Computed values

crystal, symmetry, method, total magnetic moment per atom [Bohr magnetons per atom]
NaZn₂ScS₄, Pmn2₁, r2SCAN meta-GGA, 0.00